Computed values

ωB97X-D3(BJ) predicts that the reaction of IrF5I with HI to form IrF4I2 and HF in the gas phase has a Ir-F distance (reacting bond in the first reactant) of 1.86 Å, a Ir-F Mayer bond order (reacting bond in the first reactant) of 0.85, a Hirshfeld charge on the Ir in the first reactant of 0.63 e, a H-I distance (reacting bond in the second reactant) of 1.61 Å and a H-I Mayer bond order (reacting bond in the second reactant) of 0.99.